DFT results

Rb2CuPd2S4 [C2/m] | r2SCAN+rVV10 | atomic volume 23.7 Å³/atom
Cs8CrO5(N3)3F [P1] | r2SCAN+rVV10 | atomic volume 23.0 Å³/atom
MoN₄SrZn₂ [P3₁21] | DFT-r2SCAN | atomic volume 13.6 Å³/atom
Ca₃O₅Zr [P6₃/mmc] | DFT-r2SCAN | atomic volume 12.8 Å³/atom
Be₂CO₄ [I-42d] | DFT-r2SCAN | atomic volume 6.9 Å³/atom
FeGa₂Rh [I4/mmm] | DFT-r2SCAN | atomic volume 13.3 Å³/atom
HfMnSb [F-43m] | DFT-r2SCAN | atomic volume 20.4 Å³/atom
CuTe₅Y₃ [Cm] | DFT-r2SCAN | atomic volume 32.9 Å³/atom